crystal  symmetry  case  theory  remark  result
bulk TiO2  P42/mnm  etch reaction TiO2(s) + 4 Hhfac(g) → Ti(hfac)4(g) + 2 H2O(g)  rev-vdW-DF2//r²SCAN+rVV10  only r2SCAN+rVV10 has a lab check's verdict  overall energy of reaction per atom etched 0.08 eV
iodine transfer to the surface (TiI4* → TiI3* + I*) on Si-terminated C54-TiSi2(111) with an initial Ti adatom density of 17.6 nm⁻²  -  simulation cell of 1.36 nm² in the surface plane  harmonic transition-state theory on optB88-vdW//rev-vdW-DF2  the same calculation in rev-vdW-DF2 missed its lab check on clean surfaces' barriers; may be too fast, as any rise to the separated fragments isn't counted  log10 of the reactive sticking probability at 300 °C 0.0